A substitutional Ba impurity at the La site (site 1 of 2) in La3Ag3Zn8 (C2/m) (1 in 6) was studied in HSE06, where its DOS near EF (about ±0.4 eV) equals 0.431 states/eV per atom. A neutral Sr vacancy in SrCuMnSe3 (P21/m) (24-atom cell, from the pure elements) was studied in PET-OMat-S (machine-learned potential), where its formation energy equals 3.70 eV.